Simulation summary

formula	symmetry	case	theory	remark	substitution energy [eV]
intermetallic RhCu₂	P3̄m1, trigonal	silver on the rhodium site (Ag_Rh), site fraction 1/9	HSE06 hybrid DFT	-	0.37
Hf2CSb	R-3m	Ge substituting for Sb, 1 in 7	HSE06 hybrid DFT	-	0.00
ZnHg₅S₃Se₃	P3m1, trigonal	antimony on the sulfur site (Sb_S) (site 3 of 3), site fraction 1/9	r2SCAN+SOC	doubtful: it includes the strain energy of another functional's geometry	1.87
Li2CuAsS4	I-42m	Cd substituting for Li, 1 in 8	HSE06 hybrid DFT	doubtful: it includes the strain energy of another functional's geometry	2.14
SrIrZn2	P63/mmc	Au substituting for Zn, 1 in 16	r2SCAN+SOC	doubtful: it includes the strain energy of another functional's geometry	0.00
Sr₆S₅Se	C2/m, monoclinic	barium on the strontium site (Ba_Sr) (site 1 of 2), site fraction 1/24	AM05	doubtful: it includes the strain energy of another functional's geometry	0.19
scheelite-type ScVO4	I41/a	Ni substituting for V, 1 in 4	r2SCAN meta-GGA	-	9.10
intermetallic Rh₂NiZn₄	I4/mmm, tetragonal	gold on the zinc site (Au_Zn), site fraction 1/16	vdW-DF2	doubtful: it includes the strain energy of another functional's geometry	0.92
Ti₃HfC₂N₂	P4/mmm, tetragonal	tin on the titanium site (Sn_Ti) (next to 4 C and 2 N), site fraction 1/12	DFT (PBEsol)	-	5.99
intermetallic Ca₂Cu₃ZnGa₄	P4̄m2, tetragonal	aluminum on the gallium site (Al_Ga) (site 3 of 3), site fraction 1/16	r2SCAN meta-GGA	doubtful: the cells may differ in a second way, such as a distortion that only some of them made, so their differences needn't come from the stated change	0.29
AgAlTe2	I-42d	W substituting for Ag, 1 in 8	AM05	doubtful: it includes the strain energy of another functional's geometry	5.07
ScZr3O	Pm-3m	Ti substituting for Sc, 1 in 8	r2SCAN-L	doubtful: it includes the strain energy of another functional's geometry	-0.01
Mo₃WSe₇Te	P3m1, trigonal	indium on the tungsten site (In_W), site fraction 1/4	rVV10	-	3.79
intermetallic AgCu₇	Cmmm, orthorhombic	lithium on the silver site (Li_Ag), site fraction 1/4	r2SCAN+D3(BJ)-ATM	doubtful: it includes the strain energy of another functional's geometry	-0.51
BaYF5	C2/c	Eu substituting for Y, 1 in 4	SevenNet-0 (machine-learned potential)	-	2.38
Sn₂Hf₃S₇Se₃	P3m1, trigonal	antimony on the selenium site (Sb_Se) (site 3 of 3), site fraction 1/9	DFT-LDA	-	1.43
La2PdCu3As4	C222	Au substituting for Cu (4-fold site), 1 in 9	DFT (PBEsol)	-	0.12
Al₂In₂PSb₃	Pm, monoclinic	silicon on the antimony site (Si_Sb) (site 1 of 3), site fraction 1/12	HSE06 hybrid DFT	doubtful	0.94
MgLaAg	P31m	Cd substituting for Ag (next to 3 La and 6 Mg), 1 in 9	SG4	-	0.05
phi-AgIn2	I4/mcm	Co substituting for In, 1 in 16	HSE06 hybrid DFT	-	2.08
Cr	Pm-3n	Y substituting for Cr (12-fold site), 1 in 32	OFR2	-	4.50
intermetallic Hf₂MnCo₃	P6₃/mmc, hexagonal	zirconium on the hafnium site (Zr_Hf), site fraction 1/12	r2SCAN meta-GGA	not the ground state	0.15
ZnTiN2	I-42d	P substituting for N, 1 in 16	SCAN+rVV10	doubtful: it includes the strain energy of another functional's geometry	2.33
scheelite-type BaWO4	I41/a	Ni substituting for W, 1 in 8	r2SCAN+rVV10	-	10.96